With r2SCAN, we obtain for CaPd3ZnAl in P2/m a mean distance between the Pd site and its first-shell neighbors of 2.827 angstrom.